Within r2SCAN, the Mn-Co compound MnCo2 (I4/mmm, No. 139) is found to have a L* (CIELAB colour) of 78, a CIELAB a* of 3, a CIELAB b* of 2 and a CIELAB chroma of 3. the Ba-Pd-In compound BaPd2In2 (I4/mmm, No. 139) was studied in r2SCAN, where its occupation n_5p per Ba atom equals 5.9, its DOS-weighted average of E − E_F over occupied Ba 5p states equals -13.63 eV, its occupation n_4d per Pd atom equals 9.4, its DOS-weighted average of E − E_F over occupied Pd 4d states equals -2.92 eV, its occupation n_5s per In atom equals 1.3 and its DOS-weighted average of E − E_F over occupied In 5s states equals -5.53 eV. cesium potassium cadmium fluoride (Cs4KCd3F12) (Im-3m, No. 229) was studied in r2SCAN, where its mean atomic volume equals 18.9 Å³ per atom. lead protactinium fluoride (PbPaF6) (Fm-3m, No. 225) was studied in r2SCAN, where its mean atomic volume equals 25.3 Å³ per atom.